DFT results

At the TASK on r2SCAN geometries level, substitutionally Al-doped MgZnO2 (Pmc21, 6.25% of Zn sites, 1.3×10²¹ cm⁻³) (ordered alloy, periodic array of neutral dopants, at the undoped r2SCAN lattice, no spin-orbit coupling) (remark: the same calculation in HSE06 missed its lab check) shows an optical mass for E ∥ a in the rigid-band model of the undoped crystal at matched electron density of 0.502 m_0, an electron optical effective mass along b from the rigid bands of the pristine host at equal carrier density of 0.531 m_0 and a cc component of the optical mass tensor for undoped host bands rigidly filled to the same electron density of 0.513 m_0.